[r2SCAN] Ca4Pb3Tl (space group P4/mmm, no. 123): mean Bader effective charge QB of Ca = 1.33 e, mean Bader effective charge QB of Tl = -1.26 e, mean Bader effective charge QB of Pb = -1.36 e
[r²SCAN+rVV10] C18H6Ag2N14 (space group P21/c): bandgap pressure coefficient αP = 20.7 meV/GPa, calculated derivative of the band gap with respect to ln V = -0.31 eV, calculated derivative of the smallest direct gap with respect to ln V = -0.22 eV, K = 15.0 GPa
[r2SCAN] Zr4MoIn3 (space group P4/mmm): lightness (L*) = 78, CIELAB a* = 0.00, color parameter b* = 1, CIE 1976 a,b chroma = 1
[r2SCAN] ordered Rb1.5Li0.5TcO4 (space group P-3m1, no. 164): magnetic moment = 0.00 μ_B/atom